When the GeH₄ + CH₃CH(CH₃)OH → GeH₃OCH(CH₃)₂ + H₂ protolysis transition state in the gas phase (on the singlet potential energy surface) is calculated with ωB97X-D3(BJ), the length of the Ge-H bond being cleaved is 1.93 Å, the Mayer bond order of the scissile germanium–hydrogen bond is 0.49, the length of the H-O bond being cleaved is 1.14 Å, the Mayer bond order of the scissile hydrogen–oxygen bond is 0.50, the length of the developing germanium–oxygen bond is 1.99 Å and the Mayer bond order of the forming Ge-O bond is 0.53.
We ran B3LYP-D4/C-PCM on the transition state in the aqueous oxidation of the Ge-H bond of GeH3-H by ClO⁻ (3 further explicit waters, etchant at 1 mol/L, one-step oxidation; at this point: Ge-O forms, H-O forms, Ge-H breaks and O-Cl breaks) and found that its length of the Ge–H bond to the leaving group is 1.656 Å, its imaginary frequency magnitude is 656 cm-1, its r(Ge–O, forming) is 2.868 Å and its angle between the forming bond and the leaving-group bond is 12 deg.